Simulation summary

We ran r2SCAN+rVV10 on monoclinic CuTe2 (copper ditelluride) [C2/m, monoclinic] and found that its volumetric mass density is 7.39 g/cm^3, its crystal binding energy relative to isolated atoms is 3.06 eV/atom and its electronic density of states at the Fermi level N(EF) is 0.445 per eV per atom. When tetragonal La2IrIn8 [P4/mmm, tetragonal] is calculated with DFT (r2SCAN), the formation enthalpy is -0.56 eV/atom. We ran DFT (r2SCAN) on orthorhombic BaPt [Cmcm, orthorhombic] and found that its formation enthalpy is -0.84 eV/atom. When tetragonal RbNbWO6 [P41, tetragonal] is calculated with r2SCAN, quasi-harmonic to first order, the αV/3 at 300 K (r2SCAN) is 1.7 ppm/K, the r2SCAN-calculated mean Grüneisen constant at 300 K is 0.22, the r2SCAN thermal pressure coefficient at 300 K is 0.45 MPa/K, the axial thermal expansivity along a at T = 300 K from r²SCAN is 13.8 ppm/K, the αb (300 K, r2SCAN) is 13.8 ppm/K and the thermal expansion coefficient along the c axis at 300 K calculated with r2SCAN is -22.4 ppm/K.